r2SCAN+rVV10//rev-vdW-DF2 gives the reaction Mo((CH3)3CN)2(N(CH3)2)2* → Mo((CH3)3CN)2(CH3NCH2)(N(CH3)2)* + H* on Mo(321) (remark: the same calculation in rev-vdW-DF2 missed its lab check; only an estimate, as no saddle converged; further bonds break past the saddle) an activation barrier relative to the adsorbed reactant of 0.43 eV and a transition-state level on the energy profile, with the gas-phase reactant as zero of -4.88 eV. RPBE//rev-vdW-DF2 gives SiHF2* dissociation to SiHF* + F* on Si-terminated RhSi(011), a MnP-type structure indexed with b < a < c an activation barrier relative to the adsorbed reactant of 0.31 eV. RPBE//rev-vdW-DF2 predicts that the reaction Ru(chd)(CO)2* → Ru(CO)2* + chd* on Ru(10-11) (chd: 1,3-cyclohexadiene) (remark: only an estimate, as no saddle converged) has an activation barrier relative to the adsorbed reactant of 0.92 eV. rev-vdW-DF2 gives MoO(NH2)* dissociation to MoO* + NH2* on β-Mo2N(001) (Mo/N termination) (remark: this method missed its lab check) an activation barrier relative to the adsorbed reactant of 1.32 eV. rev-vdW-DF2 predicts that N loss from NHN* to give NH* and N* on N/Ti-terminated TiN(100) (remark: this method missed its lab check; a much lower path may exist) has an activation barrier relative to the adsorbed reactant of 1.87 eV. optB88-vdW//rev-vdW-DF2 predicts that CHCHCC* dissociation into CHCHC* and C* on the Al-terminated Al3Ti(110) surface (remark: the same calculation in rev-vdW-DF2 missed its lab check) has an activation barrier relative to the adsorbed reactant of 1.29 eV. r2SCAN+rVV10//rev-vdW-DF2 gives CH2C* dissociation into CH2* and C* on W(110) (remark: the same calculation in rev-vdW-DF2 missed its lab check) an activation barrier relative to the adsorbed reactant of 1.17 eV. optB88-vdW//rev-vdW-DF2 predicts that CH3CH2C* → CH3CHC* + H* on Rh(211) (remark: the same calculation in rev-vdW-DF2 missed its lab check) has an activation barrier relative to the adsorbed reactant of 0.67 eV. RPBE//rev-vdW-DF2 predicts that the dissociation of adsorbed CH3CHCH2 into adsorbed CH2CHCH2 and H on Co/Si-terminated CoSi(100) at a preadsorbed Si coverage of 15.4 nm⁻² (1.17 nm² cell) (remark: the surface itself rearranges; the barrier may be too high, as the path starts above the reactants' lowest state; the layer rearranges into a higher form than its reference, and a lower one may exist) has an activation barrier relative to the adsorbed reactant of 1.57 eV. optB88-vdW//rev-vdW-DF2 gives AlFI* dissociation to AlI* + F* on the (110) face of the γ phase of TiAl, Al-terminated (remark: the same calculation in rev-vdW-DF2 missed its lab check) an activation barrier relative to the adsorbed reactant of 0.54 eV. optB88-vdW//rev-vdW-DF2 predicts that SiCl3* → SiCl2* + Cl* on the Si-terminated TaSi2(10-12) surface (remark: the same calculation in rev-vdW-DF2 missed its lab check) has an activation barrier relative to the adsorbed reactant of 0.28 eV. optB88-vdW//rev-vdW-DF2 gives CH2N* → HCN* + H* on Ni(111) (remark: the same calculation in rev-vdW-DF2 missed its lab check) an activation barrier relative to the adsorbed reactant of 0.98 eV. optB88-vdW//rev-vdW-DF2 gives SiHBr3* → SiHBr2* + Br* on the Si-terminated NbSi2(10-12) surface (remark: the same calculation in rev-vdW-DF2 missed its lab check; a lower path, on which other bonds change too, may exist; further bonds break past the saddle) an activation barrier relative to the adsorbed reactant of 0.32 eV and a transition-state level on the energy profile, with the gas-phase reactant as zero of -0.24 eV. r2SCAN+rVV10//rev-vdW-DF2 gives the reaction O2* → 2 O* on Al/Ir-terminated IrAl(110) (remark: the same calculation in rev-vdW-DF2 missed its lab check; it probably has a faster way to split; the saddle is mainly another motion than the bond's breaking) an activation barrier relative to the adsorbed reactant of 0.10 eV and a transition-state level on the energy profile, with the gas-phase reactant as zero of -1.10 eV. rev-vdW-DF2 predicts that loss of one H atom from adsorbed CH2CHCHCHCCH to the surface, forming CHCHCHCHCCH* and H*, on Al-terminated CuAl2(001) (θ phase) (remark: this method missed its lab check) has an activation barrier relative to the adsorbed reactant of 1.33 eV and a transition-state level on the energy profile, with the gas-phase reactant as zero of -1.84 eV. rev-vdW-DF2 predicts that the reaction CCC* → C2* + C* on Si-terminated Mo3Si(110) (remark: this method missed its lab check) has an activation barrier relative to the adsorbed reactant of 1.23 eV. RPBE//rev-vdW-DF2 gives the reaction AlH(EtCp)* → Al(EtCp)* + H* on Al/Co-terminated CoAl(110) an activation barrier relative to the adsorbed reactant of 0.03 eV. rev-vdW-DF2 gives the reaction ring-C6* → chain-C6* on Ni-terminated δ-Ni2Si(100) (axes b < a < c) (chain-C6: a chain of bare carbon atoms, ring-C6: a ring of bare carbon atoms) (remark: this method missed its lab check) an activation barrier relative to the adsorbed reactant of 0.31 eV. rev-vdW-DF2 gives the surface reaction cyclo[C(CH2CH3)CH2CH2CH2CH]* → cyclo[C(CH2CH3)CH2CH2CHCH]* + H* over the Si-terminated (111) plane of CoSi2 (remark: this method missed its lab check) an activation barrier relative to the adsorbed reactant of 0.83 eV and a transition-state level on the energy profile, with the gas-phase reactant as zero of 0.11 eV. rev-vdW-DF2 predicts that the reaction cyclo[CCHCHCHCHCH]* → cyclo[CCCHCHCHCH]* + H* on Si-terminated TiSi(210) (axes b < c < a) (remark: this method missed its lab check) has an activation barrier relative to the adsorbed reactant of 0.97 eV. RPBE//rev-vdW-DF2 gives the surface dissociation step NH3* + * → NH2* + H* on Al/Ni-terminated NiAl(110) an activation barrier relative to the adsorbed reactant of 1.26 eV and a transition-state level on the energy profile, with the gas-phase reactant as zero of 0.78 eV. RPBE//rev-vdW-DF2 predicts that the dissociation of Ta(CH3)2Cl* into Ta(CH3)2* and Cl* on N-terminated ε-TaN(10-11) has an activation barrier relative to the adsorbed reactant of 0.22 eV. r2SCAN+rVV10//rev-vdW-DF2 gives the reaction Mo(N(CH3)2)4* → Mo(N(CH3)2)3* + N(CH3)2* on Si-terminated tetragonal MoSi2(112) precovered with 15.7 Si per nm² (1.65 nm² cell) (remark: the same calculation in rev-vdW-DF2 missed its lab check on clean surfaces' barriers; the surface itself rearranges; the layer rearranges into a lower form than its reference; an adsorbed state may be short-lived; the barrier may be too high, as the path starts above the reactants' lowest state; the search may have missed a lower arrangement of the layer; the layer is metastable) an activation barrier relative to the adsorbed reactant of 0.69 eV. RPBE//rev-vdW-DF2 predicts that the reaction TiI3* → TiI2* + I* on Si/Ti-terminated Ti5Si3(0001) (remark: its magnetic state may differ from rev-vdW-DF2's; the saddle is mainly another motion than the bond's breaking) has an activation barrier relative to the adsorbed reactant of 0.08 eV.